Computed values

| Crystal | Space group | System | Functional | Remark | Result | expt. |
|---|---|---|---|---|---|---|
| Co2NiSi6 | P-3m1 | -1% biaxial strain parallel to (0001) | PBEsol | - | lattice constant a 3.721 Å; lattice constant c 9.321 Å; density 5.127 g/cm³; mean distance to the nearest neighbour 2.280 Å; shortest distance from Ni to its first shell of neighbours 2.303 Å; longest distance from Ni to its first shell of neighbours 2.361 Å | - |
| B1 strontium monoselenide | - | - | PW91 | - | calculated band gap 2.28 eV | optical gap 3.73 eV (NaCl type, 300 K, absorption edge) |
| PdAu2In3 | Cmmm | -3% (100) biaxial strain, out-of-plane dimension fixed | PBE | - | calculated band gap 0.00 eV | - |
| PrCo6Ga6 | Immm | - | PBE | - | lattice constant a 5.078 Å; lattice constant b 8.285 Å; lattice constant c 8.683 Å | - |
| InSbNAs | R3m | - | PBE | - | calculated band gap 0.27 eV | - |
| MnBi2Te4 | - | atomically thin sheet | RPBE | - | largest spin moment on one atom 4.167 μB | - |
| HgGeSe2 | - | sheet | LDA | doubtful: it includes the strain energy of another functional's geometry | formation energy 0.03 eV/atom | - |
| zirconium orthosilicate | P21212 | - | HSE06@PBE | - | calculated band gap 5.08 eV | ZrSiO4 (body-centred tetragonal, I41/amd): band gap 6.5 eV (approximate experimental value) |